compound  symmetry  case  functional  remark  result
ε-Pu  Im-3m  -  HSE06 hybrid DFT  not the ground state  density of electronic states g(E) within roughly 0.2 eV on either side of the Fermi level 1.516 states/eV per atom; spin polarization near the Fermi level 70.06 %; maximum local spin moment 5.316 μ_B
PbSnCdSe3  No. 107  -  DFT (PBEsol)  -  density of electronic states g(E) within roughly 0.2 eV on either side of the Fermi level 0.078 states/eV per atom
Ti4CrN4  No. 87  +2.4% biaxial strain in the (001) plane  r2SCAN meta-GGA  -  density of electronic states g(E) within roughly 0.2 eV on either side of the Fermi level 0.523 states/eV per atom; spin polarization near the Fermi level -0.23 %; maximum local spin moment 2.476 μ_B; strain energy 12.03 meV per atom; mean biaxial stress (tension positive) 6.935 GPa
CoNi2Pd  No. 123  -2% biaxial strain in the (001) plane  DFT (PBEsol)  -  density of electronic states g(E) within roughly 0.2 eV on either side of the Fermi level 1.045 states/eV per atom; average Fermi velocity 3.338 10⁵ m/s; spin polarization near the Fermi level -63.46 %; maximum local spin moment 1.740 μ_B; magnetocrystalline anisotropy energy (MAE, easy axis positive) -0.030 meV per atom; MAE per unit volume (positive for easy-axis anisotropy) -0.419 MJ/m³
Nb3Sb  No. 223  +2% uniaxial strain along [001]  WC  -  density of electronic states g(E) within roughly 0.2 eV on either side of the Fermi level 0.589 states/eV per atom
Pt2PdFe3  No. 156  -  r2SCAN meta-GGA  -  density of electronic states g(E) within roughly 0.2 eV on either side of the Fermi level 0.759 states/eV per atom; spin polarization near the Fermi level -57.51 %; Hill-averaged shear modulus G_H 47.60 GPa; E_VRH 132.4 GPa; second-order elastic constant C11 303.7 GPa; second-order elastic constant C12 168.8 GPa
Co2PtCu4  Imm2  on the lattice of Co2PtNi4  HSE06 hybrid DFT  -  density of electronic states g(E) within roughly 0.2 eV on either side of the Fermi level 0.306 states/eV per atom; spin polarization near the Fermi level -37.89 %; maximum local spin moment 2.279 μ_B
Zr3Ti3CoSeS  No. 174  -  SG4  -  density of electronic states g(E) within roughly 0.2 eV on either side of the Fermi level 0.733 states/eV per atom
RuPtP  No. 216  +0.5% biaxial strain in the (110) plane  LAK  -  density of electronic states g(E) within roughly 0.2 eV on either side of the Fermi level 0.323 states/eV per atom; average Fermi velocity 8.999 10⁵ m/s
SrCaNb2O6  No. 123  -  DFT (PBEsol)  -  density of electronic states g(E) within roughly 0.2 eV on either side of the Fermi level 0.246 states/eV per atom
Nb4Al  Fmmm  +1.5% uniaxial strain along [001], other dimensions held  DFT (PBEsol)  -  density of electronic states g(E) within roughly 0.2 eV on either side of the Fermi level 0.973 states/eV per atom; strain energy 2.799 meV per atom; σ_uniaxial (tensile > 0) 3.614 GPa
Ba2InP2  Cmc21  +1% biaxial strain in the (001) plane  MVS  doubtful  density of electronic states g(E) within roughly 0.2 eV on either side of the Fermi level 0.288 states/eV per atom
RuMoN2  No. 166  on the lattice of TiMoN2  DFT (PBEsol)  -  density of electronic states g(E) within roughly 0.2 eV on either side of the Fermi level 0.919 states/eV per atom; average Fermi velocity 3.323 10⁵ m/s
Li3Dy  No. 225  -  DFT (PBEsol)  doubtful: the run may have ended in a false, metastable or unconverged electronic or spin state  density of electronic states g(E) within roughly 0.2 eV on either side of the Fermi level 5.548 states/eV per atom; average Fermi velocity 0.701 10⁵ m/s; spin polarization near the Fermi level -80.19 %
Ta2CrZn  P4/mmm  -  WC  -  density of electronic states g(E) within roughly 0.2 eV on either side of the Fermi level 0.453 states/eV per atom; average Fermi velocity 2.839 10⁵ m/s
NbPt3  No. 59  -  TPSS  -  density of electronic states g(E) within roughly 0.2 eV on either side of the Fermi level 0.603 states/eV per atom
Ca2ZnSi  No. 225  -  DFT (PBEsol)  -  density of electronic states g(E) within roughly 0.2 eV on either side of the Fermi level 0.291 states/eV per atom; average Fermi velocity 4.349 10⁵ m/s; Hill-averaged shear modulus G_H 33.77 GPa; E_VRH 81.14 GPa; second-order elastic constant C11 75.89 GPa; second-order elastic constant C12 29.99 GPa
Ga5N4P  No. 119  +1% biaxial strain in the (001) plane  WC  -  density of electronic states g(E) within roughly 0.2 eV on either side of the Fermi level 0.044 states/eV per atom
Pb2FeBiO6  No. 225  on the lattice of Ba2FeBiO6  LAK  -  density of electronic states g(E) within roughly 0.2 eV on either side of the Fermi level 0.135 states/eV per atom; spin polarization near the Fermi level 41.37 %; maximum local spin moment 3.129 μ_B
Bi2Te3-type In2Te3  R-3m  at 2 GPa  TM  -  density of electronic states g(E) within roughly 0.2 eV on either side of the Fermi level 0.238 states/eV per atom
alpha-Ta2C  P-3m1  -  MS2  doubtful: the k-mesh, or the interpolation on it, may be too coarse  density of electronic states g(E) within roughly 0.2 eV on either side of the Fermi level 0.241 states/eV per atom
InGa4P2Bi3  No. 44  -  r2SCAN meta-GGA  -  density of electronic states g(E) within roughly 0.2 eV on either side of the Fermi level 0.082 states/eV per atom
ZrNi2Si  No. 194  -  MS-PBEl  doubtful: the differences between the cells may be largely numerical noise or rounding  density of electronic states g(E) within roughly 0.2 eV on either side of the Fermi level 0.690 states/eV per atom
CaZn  No. 221  -  DFT (PBEsol)  -  density of electronic states g(E) within roughly 0.2 eV on either side of the Fermi level 0.663 states/eV per atom; average Fermi velocity 6.168 10⁵ m/s; Hill-averaged shear modulus G_H 24.09 GPa; E_VRH 59.41 GPa; second-order elastic constant C11 57.57 GPa; second-order elastic constant C12 26.87 GPa
SrPdAl  No. 189  on the lattice of SrPdIn  DFT (PBEsol)  -  density of electronic states g(E) within roughly 0.2 eV on either side of the Fermi level 0.582 states/eV per atom
V7Mn  I4/mmm  -  optB88-vdW  -  density of electronic states g(E) within roughly 0.2 eV on either side of the Fermi level 1.416 states/eV per atom
RuIr  No. 51  -  BEEF-vdW  -  density of electronic states g(E) within roughly 0.2 eV on either side of the Fermi level 1.002 states/eV per atom; average Fermi velocity 4.660 10⁵ m/s
TiTeSe2  Pm  +2.4% uniaxial strain along [100]  r2SCAN+D3(BJ)  doubtful: the average over energy may be far from the value at the Fermi level itself, and can even change the other way  density of electronic states g(E) within roughly 0.2 eV on either side of the Fermi level 0.174 states/eV per atom
La4Pb2O  I4/mmm  -3.6% uniaxial strain along [100], other dimensions held  MGGAC  -  density of electronic states g(E) within roughly 0.2 eV on either side of the Fermi level 1.098 states/eV per atom
In2SnSTe2  P3m1  on the lattice of In2GeSTe2  optPBE-vdW  -  density of electronic states g(E) within roughly 0.2 eV on either side of the Fermi level 0.360 states/eV per atom
TiNb2Ru4Al  No. 166  -  optB88-vdW  -  density of electronic states g(E) within roughly 0.2 eV on either side of the Fermi level 0.422 states/eV per atom
MgZrPd2  No. 194  -  DFT (PBEsol)  -  density of electronic states g(E) within roughly 0.2 eV on either side of the Fermi level 0.648 states/eV per atom; Hill-averaged shear modulus G_H 41.28 GPa; E_VRH 112.2 GPa; E − E(Fm-3m) 43.67 meV per atom; Hill-averaged Poisson ratio 0.358; isotropic aggregate V_P 4.902 km s⁻¹